Simulation summary

With rev-vdW-DF2, we obtain for Mo(NH3)I2* dissociation to Mo(NH2)I2* and H* on the Mo/N termination of β-Mo2N(001) (remark: the barrier may be too low, as DFT didn't follow the whole path) a length of the breaking N-H bond in the transition state of 1.49 Å, an imaginary frequency of the transition state (magnitude, rigid slab) of 1190 cm^-1, a q_Bader(ads) at the TS of -0.40 e and an E_ZPE(TS) − E_ZPE(IS) of -0.21 eV.